Computed values

formula, system, method, remark, C_Q(¹⁷O) [MHz]
amorphous InGaZnO4 of low density (5.53 g/cm³), "O atom (bonded to 2 In and 1 Zn; 3.99 Å from the defect) at interstitial H (charge +1; as a hydroxyl; nearest metals In at 2.6 Å, In at 2.6 Å, Zn at 2.8 Å, Ga at 3.0 Å and Ga at 3.0 Å)", HSE06 on r2SCAN geometries, such values missed their lab check; a learned potential made the glass, 4.14